Simulation summary

PET-OMAD-S (machine-learned potential) run on rhombohedral ordered AlP0.5Sb0.5 in R3m, rhombohedral, -0.5% (10-10) biaxial strain finished: lowest zone-center optical phonon frequency (negative if imaginary) = 69.36 cm-1